{"compound": "rhombohedral AlIn2Y2N5", "space_group": "R-3m", "method": "LDA", "hole conductivity effective mass (directional harmonic mean) [m_e]": 0.608}
{"compound": "orthorhombic Sc2Se3", "space_group": "Immm", "method": "PBEsol", "bulk modulus B [GPa]": 50}
{"compound": "monoclinic ZnPbSe2", "space_group": "Cm", "method": "r2SCAN", "minimum optical phonon frequency ω_min at the Γ point (imaginary modes negative) [cm⁻¹]": 33.19}
{"compound": "cubic CuV3N", "space_group": "Pm-3m", "system": "cell parameters taken from Co3CuN", "method": "r2SCAN", "average nearest-neighbor distance ⟨dNN⟩ [Å]": 2.016, "avg. NN distance at the V site (2 neighbors) [Å]": 1.862}
{"compound": "trigonal WZrTa2C2", "space_group": "P3m1", "method": "rSCAN", "DOS within ~0.2 eV of EF [states/eV per atom]": 0.198}
{"compound": "orthorhombic Gd3C", "space_group": "Immm", "method": "r2SCAN", "VRH Poisson's ratio": 0.361, "polycrystalline longitudinal elastic wave velocity vl [km s⁻¹]": 3.124, "polycrystalline transverse sound velocity [km s⁻¹]": 1.455, "Debye temperature derived from elastic moduli [K]": 163.6}
{"compound": "Y2PtN2", "space_group": "I4/mmm", "method": "HSE06", "remark": "doubtful", "theoretical lowest direct bandgap [eV]": 0.612}
{"compound": "B2BrI5", "space_group": "Pm", "method": "HSE06+D3", "average volume per atom [A^3/atom]": 43}
{"compound": "tetragonal Al2Ni3CuHf2", "space_group": "P-4m2", "method": "HISS+SOC", "average volume per atom [A^3/atom]": 14}
{"compound": "tetragonal GaTiCa", "space_group": "P4/nmm", "method": "r2SCAN", "heat of formation [eV per atom]": -0.3}
{"compound": "MgHgZn2Te4", "space_group": "P3m1", "method": "HSE06", "theoretical lowest direct bandgap [eV]": 1.303, "hole conductivity effective mass (directional harmonic mean) [m_e]": 0.263}
{"compound": "KIn3Br4", "space_group": "Cmmm", "method": "r2SCAN", "theoretical electronic band gap [eV]": 1.7}